Computed values

| compound | symmetry | system | theory | remark | effective defect formation energy E_f,eff from the local Arrhenius slope of concentration at 300 °C, stoichiometric compound [eV] | Arrhenius formation energy at 300 °C in Al-rich material (0.2 at.% excess Al) [eV] | Arrhenius formation energy at 300 °C in Ca-rich material (0.2 at.% excess Ca) [eV] |
|---|---|---|---|---|---|---|---|
| Al2Ca | Fd-3m | Al vacancy | PBEsol + dilute-defect thermodynamics | the same calculation in r2SCAN missed its lab check on diffusion in compounds | 1.30 | 1.75 | 0.76 |